Simulation summary

Formula & Space group & System & Functional & Remark & Result \\
\hline
rhombohedral F6MnNi & R-3, #148 & - & MACE-MPA-0 (machine-learned potential) & - & c44 57.95 GPa; Poisson's ratio (Hill) 0.055; longitudinal sound speed in the polycrystalline material 4.818 km/s; polycrystalline shear wave velocity 3.307 km/s; θ_D from elastic constants 465.3 K \\
tetragonal Cu3Hf2Rh & P4mm, #99 & - & PET-MAD-S 1.6 (machine-learned potential) & - & c44 53.80 GPa; Poisson's ratio (Hill) 0.385 \\
tetragonal Mn8Sn & I4/mmm, #139 & - & PET-OMat-S (machine-learned potential) & - & c44 122.5 GPa; Poisson's ratio (Hill) 0.326; longitudinal sound speed in the polycrystalline material 5.903 km/s; polycrystalline shear wave velocity 3.002 km/s; θ_D from elastic constants 438.8 K \\
BaMg2LaFe & P4/mmm & - & SevenNet-l3i5 (machine-learned potential) & - & c44 2.60 GPa; Poisson's ratio (Hill) 0.359; longitudinal sound speed in the polycrystalline material 3.413 km/s; polycrystalline shear wave velocity 1.602 km/s; θ_D from elastic constants 172.6 K \\
tetragonal AlCuIr2 & P4/mmm, #123 & - & PET-OMat-S (machine-learned potential) & - & c44 133.5 GPa; Poisson's ratio (Hill) 0.313; longitudinal sound speed in the polycrystalline material 4.918 km/s; polycrystalline shear wave velocity 2.564 km/s; θ_D from elastic constants 359.5 K \\
hexagonal B6Hf2Mg & P6/mmm, #191 & on the lattice of MgTi2B6 & PET-OMat-S (machine-learned potential) & - & c44 275.0 GPa; Poisson's ratio (Hill) 0.167; longitudinal sound speed in the polycrystalline material 8.594 km/s; polycrystalline shear wave velocity 5.435 km/s; θ_D from elastic constants 860.8 K \\
trigonal MgNb2O6 (magnesium niobate) & P-31m, #162 & - & SevenNet-l3i5 (machine-learned potential) & - & c44 43.05 GPa; Poisson's ratio (Hill) 0.294; longitudinal sound speed in the polycrystalline material 6.383 km/s; polycrystalline shear wave velocity 3.449 km/s; θ_D from elastic constants 498.2 K \\
rhombohedral Mo2Ta2W3 & R-3m, #166 & - & PET-OMat-S (machine-learned potential) & - & c44 112.4 GPa; Poisson's ratio (Hill) 0.321; longitudinal sound speed in the polycrystalline material 4.963 km/s; polycrystalline shear wave velocity 2.549 km/s; θ_D from elastic constants 333.6 K \\
Zr2WSi2 & P4/mbm & - & MACE-MPA-0 (machine-learned potential) & - & c44 139.4 GPa; Poisson's ratio (Hill) 0.259; longitudinal sound speed in the polycrystalline material 6.093 km/s; polycrystalline shear wave velocity 3.475 km/s; θ_D from elastic constants 448.4 K \\
tetragonal HfNiRuV & P4mm, #99 & - & SevenNet-l3i5 (machine-learned potential) & - & c44 33.46 GPa; Poisson's ratio (Hill) 0.412; longitudinal sound speed in the polycrystalline material 4.661 km/s; polycrystalline shear wave velocity 1.801 km/s; θ_D from elastic constants 247.2 K \\
rhombohedral Co4NiS8V & R3m, #160 & - & MACE-MPA-0 (machine-learned potential) & - & c44 39.72 GPa; Poisson's ratio (Hill) 0.332; longitudinal sound speed in the polycrystalline material 6.011 km/s; polycrystalline shear wave velocity 3.013 km/s; θ_D from elastic constants 409.4 K \\
rhombohedral Al3As3Ga4P4 & R3m, #160 & - & PET-OMAD-S (machine-learned potential) & - & c44 35.37 GPa; Poisson's ratio (Hill) 0.267; Vickers hardness (empirical model) 6.143 GPa; longitudinal sound speed in the polycrystalline material 5.698 km/s; polycrystalline shear wave velocity 3.212 km/s; θ_D from elastic constants 383.7 K \\
MgCuSSe & R3m & - & SevenNet-0 (machine-learned potential) & - & c44 7.26 GPa; Poisson's ratio (Hill) 0.416; longitudinal sound speed in the polycrystalline material 4.179 km/s; polycrystalline shear wave velocity 1.586 km/s; θ_D from elastic constants 190.6 K \\
trigonal Fe2Pd7 & P-31m, #162 & - & MACE-MPA-0 (machine-learned potential) & - & c44 59.00 GPa; Poisson's ratio (Hill) 0.333; longitudinal sound speed in the polycrystalline material 4.776 km/s; polycrystalline shear wave velocity 2.392 km/s; θ_D from elastic constants 324.8 K \\
tetragonal Ca2FNiO3 & P4/nmm, #129 & - & HSE & - & c44 38.97 GPa; highest spin magnetic moment among all atomic sites 0.818 μB; Poisson's ratio (Hill) 0.310; longitudinal sound speed in the polycrystalline material 7.080 km/s; polycrystalline shear wave velocity 3.715 km/s; θ_D from elastic constants 542.6 K \\
cubic LiRhSiZr & F-43m, #216 & - & r²SCAN & - & c44 99.94 GPa; Poisson's ratio (Hill) 0.290; longitudinal sound speed in the polycrystalline material 6.259 km/s; polycrystalline shear wave velocity 3.405 km/s; θ_D from elastic constants 461.6 K \\
rhombohedral CaFr4P2 & R-3m, #166 & - & PET-MAD-S 1.6 (machine-learned potential) & - & c44 7.09 GPa; Poisson's ratio (Hill) 0.349; longitudinal sound speed in the polycrystalline material 2.098 km/s; polycrystalline shear wave velocity 1.011 km/s; θ_D from elastic constants 91.76 K \\
tetragonal Bi5Eu2In & I4/mmm, #139 & - & PET-OMat-S (machine-learned potential) & not the ground state & c44 17.46 GPa; Poisson's ratio (Hill) 0.361; longitudinal sound speed in the polycrystalline material 2.516 km/s; polycrystalline shear wave velocity 1.173 km/s; θ_D from elastic constants 124.9 K \\
tetragonal Co8Fe & I4/mmm, #139 & - & PET-OMat-S (machine-learned potential) & - & c44 128.6 GPa; Poisson's ratio (Hill) 0.287; longitudinal sound speed in the polycrystalline material 5.721 km/s; polycrystalline shear wave velocity 3.127 km/s; θ_D from elastic constants 467.2 K \\
tetragonal Ag2Cu4MoTi & P-4m2, #115 & - & SevenNet-0 (machine-learned potential) & - & c44 36.00 GPa; Poisson's ratio (Hill) 0.363; longitudinal sound speed in the polycrystalline material 4.408 km/s; polycrystalline shear wave velocity 2.046 km/s; θ_D from elastic constants 281.2 K \\
WPt4 & I4/m & - & PET-OMAD-S (machine-learned potential) & - & c44 138.2 GPa; Poisson's ratio (Hill) 0.332; longitudinal sound speed in the polycrystalline material 4.441 km/s; polycrystalline shear wave velocity 2.225 km/s; θ_D from elastic constants 301.5 K \\
tetragonal Ag4AuCuNb2Te8 & I-4m2, #119 & - & PET-OMat-S (machine-learned potential) & - & c44 9.33 GPa; Poisson's ratio (Hill) 0.283; longitudinal sound speed in the polycrystalline material 2.369 km/s; polycrystalline shear wave velocity 1.304 km/s; θ_D from elastic constants 136.2 K \\
tetragonal CoLaNSn & P4/nmm, #129 & - & MACE-MPA-0 (machine-learned potential) & - & c44 43.98 GPa; Poisson's ratio (Hill) 0.343; longitudinal sound speed in the polycrystalline material 4.328 km/s; polycrystalline shear wave velocity 2.114 km/s; θ_D from elastic constants 269.3 K \\
ZrTiNi2Si2 & P-4m2 & on the lattice of ZrTiPt2Si2 & SevenNet-l3i5 (machine-learned potential) & - & c44 33.32 GPa; Poisson's ratio (Hill) 0.280; longitudinal sound speed in the polycrystalline material 4.929 km/s; polycrystalline shear wave velocity 2.727 km/s; θ_D from elastic constants 343.5 K \\
rhombohedral Pb4STe3 & R3m, #160 & - & GGA-PBEsol & - & c44 32.55 GPa; Poisson's ratio (Hill) 0.273; longitudinal sound speed in the polycrystalline material 2.833 km/s; polycrystalline shear wave velocity 1.583 km/s; θ_D from elastic constants 164.6 K \\
tetragonal AsInSn & I4mm, #107 & - & PET-OMat-S (machine-learned potential) & - & c44 6.22 GPa; Poisson's ratio (Hill) 0.354; longitudinal sound speed in the polycrystalline material 2.479 km/s; polycrystalline shear wave velocity 1.179 km/s; θ_D from elastic constants 132.9 K \\
Mn2Fe5Co & P3m1 & - & SevenNet-l3i5 (machine-learned potential) & - & c44 92.84 GPa; Poisson's ratio (Hill) 0.293; longitudinal sound speed in the polycrystalline material 6.503 km/s; polycrystalline shear wave velocity 3.519 km/s; θ_D from elastic constants 527.0 K \\
Ta5Mn4Co & P4/mmm & - & MACE-MPA-0 (machine-learned potential) & - & c44 87.86 GPa; Poisson's ratio (Hill) 0.320; longitudinal sound speed in the polycrystalline material 5.157 km/s; polycrystalline shear wave velocity 2.654 km/s; θ_D from elastic constants 364.7 K \\
rhombohedral GdIn2MgPd4 & R-3m, #166 & - & MACE-MPA-0 (machine-learned potential) & - & c44 19.14 GPa; Poisson's ratio (Hill) 0.387; longitudinal sound speed in the polycrystalline material 3.707 km/s; polycrystalline shear wave velocity 1.595 km/s; θ_D from elastic constants 202.5 K \\
tetragonal Co4Fe4Mn & I4/mmm, #139 & - & MEAM (force field) & - & c44 93.14 GPa; Poisson's ratio (Hill) 0.360; longitudinal sound speed in the polycrystalline material 5.615 km/s; polycrystalline shear wave velocity 2.627 km/s; θ_D from elastic constants 389.6 K \\
HfZr3S6Se2 & R-3m & - & MACE-MPA-0+D3(BJ) (machine-learned potential) & - & c44 29.56 GPa; Poisson's ratio (Hill) 0.255; longitudinal sound speed in the polycrystalline material 4.262 km/s; polycrystalline shear wave velocity 2.444 km/s; θ_D from elastic constants 283.3 K \\
tetragonal Rh8V & I4/mmm, #139 & - & PET-OMAD-S (machine-learned potential) & - & c44 201.7 GPa; Poisson's ratio (Hill) 0.248; longitudinal sound speed in the polycrystalline material 6.390 km/s; polycrystalline shear wave velocity 3.700 km/s; θ_D from elastic constants 515.4 K \\